Calculated properties

We ran r2SCAN meta-GGA on an In atom (neighbours O at 2.08, 2.10, 2.13 and 2.33 Å; nearest metal Ga at 3.05 Å; 1.89 Å from the defect) with the most spin in its sphere at an O vacancy (charge +1; the missing O was bonded to 1 In and 2 Ga; nearest metals Ga at 1.7 Å, In at 1.9 Å, Ga at 2.6 Å, Ga at 3.3 Å and In at 3.4 Å) in amorphous indium gallium oxide with an atomic In:Ga ratio of 1:1 (remark: not checked against measurements; a learned potential made the glass; this method's Ga and In couplings were 30 to 70% too small in two measured radicals; the isotropic part lacks core polarization; this form is never the stable one in HSE06) and found that its isotropic ¹¹⁵In hyperfine coupling is 2019 MHz, its principal ¹¹⁵In hyperfine value (smallest in size) is 1930 MHz, its principal ¹¹⁵In hyperfine value (middle in size) is 1933 MHz and its principal ¹¹⁵In hyperfine value (largest in size) is 2194 MHz. When scission of surface-bound BHN(CH3)2 into surface-bound N(CH3)2 and BH on Mo(111) is calculated with optB88-vdW//rev-vdW-DF2 (remark: the same calculation in rev-vdW-DF2 missed its lab check), the activation barrier from the adsorbed reactant is 0.69 eV. When the reaction IrF6* + AlH3* → IrF5* + AlH3F* on Ir(111) is calculated with harmonic transition-state theory on RPBE//rev-vdW-DF2 (remark: a bond is so stretched that an adsorbate may be little more than its pieces; the barrier may be far too high, as the path may not begin at the reactant's lowest pose), the log10 of the forward rate constant in s⁻¹ (200 °C, per site at unit coverages) is 2.9, the log10 of the forward rate constant in s⁻¹ (300 °C, per site at unit coverages) is 4.5, the log10 of the forward rate constant in s⁻¹ (400 °C, per site at unit coverages) is 5.7 and the log10 of the backward rate constant in s⁻¹ (300 °C, per site at unit coverages) is -19.4. We ran rev-vdW-DF2 on graphene-supported Pt_3 cluster (lowest form found, unreacted with the surface) (remark: the same calculation in r2SCAN+rVV10 missed its lab check; the program warned about an electronic state) and found that its binding energy per atom against free atoms (positive if bound) is 3.13 eV.